Calculated properties

With PET-OMat-S (machine-learned potential), we obtain for CsMoFeP₂ [I4̄m2, no. 119] a lowest zone-center optical phonon frequency (negative if imaginary) of 56.85 cm⁻¹.
With PET-OMAD-S (machine-learned potential), we obtain for RhCuAl₄ [I422, no. 97] a lowest zone-center optical phonon frequency (negative if imaginary) of 130.5 cm⁻¹.
With SevenNet-l3i5+D3(BJ) (machine-learned potential), we obtain for BiSb₅Se₂Te₇ [Cm, no. 8] a lowest zone-center optical phonon frequency (negative if imaginary) of 35.73 cm⁻¹.
Calculations on ZnSiAsBi [R3m, no. 160] with PET-OMAD-S (machine-learned potential) yield a lowest zone-center optical phonon frequency (negative if imaginary) of 41.05 cm⁻¹.
Calculations on ScInAlN₃ [P3m1, no. 156] with PET-OMAD-S (machine-learned potential) yield a lowest zone-center optical phonon frequency (negative if imaginary) of 132.8 cm⁻¹.
With PBE, we obtain for In4AlPAs4 [R3m] a lowest zone-center optical phonon frequency (negative if imaginary) of 32.94 cm⁻¹.
Calculations on In₄NPAs₂ [Cm, no. 8] with PET-OMat-S (machine-learned potential) yield a lowest zone-center optical phonon frequency (negative if imaginary) of 39.57 cm⁻¹.
With MACE-MPA-0 (machine-learned potential), we obtain for MoFeAl [I4mm, no. 107] a lowest zone-center optical phonon frequency (negative if imaginary) of 145.2 cm⁻¹.
Calculations on Ge₂SiC₃ [Cm, no. 8] with MACE-MPA-0 (machine-learned potential) yield a lowest zone-center optical phonon frequency (negative if imaginary) of 148.0 cm⁻¹.
With PET-OMat-S (machine-learned potential), we obtain for Ni₃Ge₂ [P6̄m2, no. 187] a lowest zone-center optical phonon frequency (negative if imaginary) of 94.59 cm⁻¹.
Calculations on PbSnSTe [R3m] with PET-MAD-S 1.6 (machine-learned potential) yield a lowest zone-center optical phonon frequency (negative if imaginary) of -26.66 cm⁻¹.
Calculations on ordered In₀.₈Ga₀.₂As [Imm2, no. 44] with PBE yield a lowest zone-center optical phonon frequency (negative if imaginary) of 43.33 cm⁻¹.
Calculations on In₂GaPAs₂ [Imm2, no. 44] with MACE-MPA-0 (machine-learned potential) yield a lowest zone-center optical phonon frequency (negative if imaginary) of 59.97 cm⁻¹.
With PET-OMAD-S (machine-learned potential), we obtain for ZrSiC2 [P63mc] a lowest zone-center optical phonon frequency (negative if imaginary) of 59.88 cm⁻¹.
With PET-OMat-S (machine-learned potential), we obtain for TiNb₂Al₉ [C2/m, no. 12] a lowest zone-center optical phonon frequency (negative if imaginary) of 139.3 cm⁻¹.
Calculations on In4P2AsSb [Cm] with PET-OMat-S (machine-learned potential) yield a lowest zone-center optical phonon frequency (negative if imaginary) of 37.09 cm⁻¹.
Calculations on InGaS3 [R3c] with PET-OMAD-S (machine-learned potential) yield a lowest zone-center optical phonon frequency (negative if imaginary) of 73.02 cm⁻¹.
Calculations on PtPd₂Bi₃ [R3̄c, no. 167] with PET-OMAD-S (machine-learned potential) yield a lowest zone-center optical phonon frequency (negative if imaginary) of 51.91 cm⁻¹.
With PET-OMAD-S (machine-learned potential), we obtain for PdSeS [P2₁/c, no. 14] a lowest zone-center optical phonon frequency (negative if imaginary) of 22.26 cm⁻¹.
With MEAM (force field), we obtain for CoCu₂ [P3̄m1, no. 164] a lowest zone-center optical phonon frequency (negative if imaginary) of 107.0 cm⁻¹.
Calculations on InGaAlAs₃ [Imm2, no. 44] with PET-OMAD-S (machine-learned potential) yield a lowest zone-center optical phonon frequency (negative if imaginary) of 53.53 cm⁻¹.
With PBEsol, we obtain for Li2AgCd [F-43m] a lowest zone-center optical phonon frequency (negative if imaginary) of 124.9 cm⁻¹.
With MACE-MPA-0 (machine-learned potential), we obtain for CdSnS3 [R-3] a lowest zone-center optical phonon frequency (negative if imaginary) of 42.92 cm⁻¹.
With PBEsol, we obtain for TiMoSi₂ [P6̄m2, no. 187] a lowest zone-center optical phonon frequency (negative if imaginary) of 175.8 cm⁻¹.